1. PdFeOTe (space group P4/nmm), -0.5% uniaxial strain along [110]: r2SCAN (remark: doubtful: it relaxed to a cell whose proportions differ from the given one's by over 8%) mean atomic volume 17.1 Å³ per atom
2. NaCdGaTe3 (space group Cm): r2SCAN me* 0.18 m_e